Computed values

Hf₂MnIn intermetallic (space group Fm3̄m) was studied in r2SCAN meta-GGA, where its density equals 10.88 g/cm³, its energy above competing phases equals 193 meV/atom, its cohesive energy equals 4.61 eV/atom and its states at Fermi level equals 0.73 per eV per atom.